First-principles data

trigonal Sr3HfTi2O9 [P-3m1] (biaxial ε∥ = -3%, (0001) plane) was studied in DFT-PBEsol, where its length of lattice vector a equals 5.431 angstrom, its c lattice constant equals 7.041 angstrom, its calculated density equals 6.289 g/cc, its mean NN distance equals 2.086 angstrom, its d_min(Ti–first shell) equals 1.912 angstrom and its maximum distance from Ti to its first-shell neighbors equals 1.942 angstrom. tetragonal PbBi2SnO6 [P4/mmm] (P = 1.5 GPa) was studied in DFT-PBEsol, where its length of lattice vector a equals 4.291 angstrom, its c lattice constant equals 8.583 angstrom, its calculated density equals 8.823 g/cc, its mean NN distance equals 2.321 angstrom and its avg. NN distance at the Bi site (6 neighbors) equals 2.146 angstrom. Within r²SCAN+D3(BJ), trigonal SnSTe [P3m1] (uniaxial [0001] strain of +1%) is found to have a length of lattice vector a of 3.880 angstrom, a c lattice constant of 25.32 angstrom, a calculated density of 5.600 g/cc, a mean NN distance of 2.748 angstrom, a d_min(S–first shell) of 2.630 angstrom and a maximum distance from S to its first-shell neighbors of 2.650 angstrom. Within PBE+D3(BJ), rhombohedral GeSc2Se2Te2 [R-3m] is found to have a length of lattice vector a of 3.784 angstrom, a c lattice constant of 46.10 angstrom, a calculated density of 5.016 g/cc, a mean NN distance of 2.670 angstrom, a d_min(Te–first shell) of 2.793 angstrom and a maximum distance from Te to its first-shell neighbors of 2.793 angstrom.